Computed values

LaInO3 [P21/m] by r2SCAN => 46 component of the elastic stiffness tensor in Voigt notation 9.0 GPa
C13H13FN2OS [P-1] by r2SCAN+rVV10 => 11 component of the elastic stiffness tensor in Voigt notation 23.5 GPa, 12 component of the elastic stiffness tensor in Voigt notation 3.3 GPa, 13 component of the elastic stiffness tensor in Voigt notation 4.9 GPa, 22 component of the elastic stiffness tensor in Voigt notation 23.5 GPa, 23 component of the elastic stiffness tensor in Voigt notation 6.3 GPa, 33 component of the elastic stiffness tensor in Voigt notation 16.9 GPa
Cu3TlSe2 [C2/m] by r2SCAN => 11 component of the elastic stiffness tensor in Voigt notation 83.7 GPa, 12 component of the elastic stiffness tensor in Voigt notation 23.0 GPa, 13 component of the elastic stiffness tensor in Voigt notation 37.6 GPa, 22 component of the elastic stiffness tensor in Voigt notation 89.0 GPa, 23 component of the elastic stiffness tensor in Voigt notation 30.7 GPa, 33 component of the elastic stiffness tensor in Voigt notation 56.8 GPa
PbRbPS4 [P212121] by r2SCAN+rVV10 => 11 component of the elastic stiffness tensor in Voigt notation 24.6 GPa, 12 component of the elastic stiffness tensor in Voigt notation 9.0 GPa, 13 component of the elastic stiffness tensor in Voigt notation 19.0 GPa, 22 component of the elastic stiffness tensor in Voigt notation 47.0 GPa, 23 component of the elastic stiffness tensor in Voigt notation 10.1 GPa, 33 component of the elastic stiffness tensor in Voigt notation 37.8 GPa
NiCoLa4 [P21/m] by r2SCAN => 11 component of the elastic stiffness tensor in Voigt notation 76.8 GPa, 12 component of the elastic stiffness tensor in Voigt notation 30.2 GPa, 13 component of the elastic stiffness tensor in Voigt notation 25.1 GPa, 22 component of the elastic stiffness tensor in Voigt notation 62.9 GPa, 23 component of the elastic stiffness tensor in Voigt notation 23.7 GPa, 33 component of the elastic stiffness tensor in Voigt notation 63.7 GPa
ordered Sr0.5Ca0.5SnS2 [P2/m] by r2SCAN+rVV10 => 11 component of the elastic stiffness tensor in Voigt notation 99.6 GPa, 12 component of the elastic stiffness tensor in Voigt notation 31.5 GPa, 13 component of the elastic stiffness tensor in Voigt notation 45.3 GPa, 22 component of the elastic stiffness tensor in Voigt notation 99.0 GPa, 23 component of the elastic stiffness tensor in Voigt notation 45.3 GPa, 33 component of the elastic stiffness tensor in Voigt notation 94.1 GPa
η-carbide-type Fe3Mo3N by r2SCAN => 11 component of the elastic stiffness tensor in Voigt notation 393 GPa, 12 component of the elastic stiffness tensor in Voigt notation 144 GPa, 44 component of the elastic stiffness tensor in Voigt notation 108 GPa
Pd21Ge8 [I41/a] by r2SCAN => 16 component of the elastic stiffness tensor in Voigt notation 12.4 GPa
ZrPd2Cu [I4/mmm] by r2SCAN => 11 component of the elastic stiffness tensor in Voigt notation 218 GPa, 12 component of the elastic stiffness tensor in Voigt notation 155 GPa, 13 component of the elastic stiffness tensor in Voigt notation 137 GPa, 33 component of the elastic stiffness tensor in Voigt notation 252 GPa, 44 component of the elastic stiffness tensor in Voigt notation 76.0 GPa, 66 component of the elastic stiffness tensor in Voigt notation 103 GPa
GaMg5Sc6 [Cmmm] by r2SCAN => 44 component of the elastic stiffness tensor in Voigt notation 63.5 GPa, 55 component of the elastic stiffness tensor in Voigt notation 62.5 GPa, 66 component of the elastic stiffness tensor in Voigt notation 13.2 GPa
PdTiLa2As2O2 [P-4m2] by r2SCAN => 11 component of the elastic stiffness tensor in Voigt notation 167 GPa, 12 component of the elastic stiffness tensor in Voigt notation 61.8 GPa, 13 component of the elastic stiffness tensor in Voigt notation 61.0 GPa, 33 component of the elastic stiffness tensor in Voigt notation 105 GPa, 44 component of the elastic stiffness tensor in Voigt notation 32.9 GPa, 66 component of the elastic stiffness tensor in Voigt notation 59.7 GPa
Y3As2Se [P-3m1] by r2SCAN => 11 component of the elastic stiffness tensor in Voigt notation 151 GPa, 12 component of the elastic stiffness tensor in Voigt notation 40.1 GPa, 13 component of the elastic stiffness tensor in Voigt notation 52.4 GPa, 33 component of the elastic stiffness tensor in Voigt notation 133 GPa, 44 component of the elastic stiffness tensor in Voigt notation 67.8 GPa, 14 component of the elastic stiffness tensor in Voigt notation 18.8 GPa